DFT results

HSE06 on r2SCAN geometries run on glassy InGaZnO4, Zn atom (bonded to 5 O; 2.54 Å from the defect) at an O vacancy holding two H (charge 0; as two H on metals; the missing O was bonded to 3 In and 1 Ga; nearest metals Ga at 1.7 Å, In at 2.1 Å, In at 2.3 Å, In at 2.6 Å and Zn at 3.4 Å) (remark: such values missed their lab check; a learned potential made the glass) finished: C_Q (e²qQ/h) of ⁶⁷Zn = 5.5 MHz